{"compound": "cubic NiGe2", "space_group": "No. 225", "system": "spin-orbit: if heavy", "method": "r2SCAN meta-GGA", "r2SCAN logarithmically averaged phonon energy ħω_log, with the spin-orbit coupling correction if any [meV]": 14.4, "London magnetic penetration depth of the defect-free crystal (r2SCAN plus any SOC correction) [nm]": 36, "coherence length ξ of the defect-free superconductor from r2SCAN, with any correction for spin-orbit interaction [nm]": 3554, "λ⟨ω²⟩ (r2SCAN, with any SOC correction) [meV²]": 124}
{"compound": "Nd3Ni2B2N3", "space_group": "I4/mmm", "method": "r2SCAN meta-GGA", "formation enthalpy [eV/atom]": -1.2}
{"compound": "Li2SrTiS4", "space_group": "I-42m", "method": "Meep, on r²SCAN with the gap of HSE06", "efficiency of one zone of a flat lens at a wavelength of 532 nm [%]": 55}
{"compound": "orthorhombic BeGa2O4", "space_group": "No. 62", "system": "(100) surface", "method": "r2SCAN meta-GGA", "ionisation energy [eV]": 7.3}